Task: estimate the DD-RSH-CAM result for Ca2PbO4 in I4/mmm (on the lattice of Ca2ZrO4).
Answer: calculated smallest direct gap 4.659 eV

Task: estimate the PBEsol+D3(BJ) result for C14H4S12 in P-1 (at 6 gigapascals).
Answer: calculated smallest direct gap 0.581 eV

Task: estimate the HLE17 result for Be2SnGePAs3 in P1 (at 0.5 gigapascals).
Answer: calculated smallest direct gap 1.538 eV

Task: estimate the LDA result for tetraiodomethane in C2/c.
Answer: calculated smallest direct gap 1.095 eV